DFT results

r²SCAN0 predicts that MnNiCl2Br2 (C2/m) has a largest atomic spin magnetic moment of 4.536 Bohr magnetons.

PBE+U gives ScMnGe2O7 (Cmme, orthorhombic) a largest atomic spin magnetic moment of 3.840 Bohr magnetons.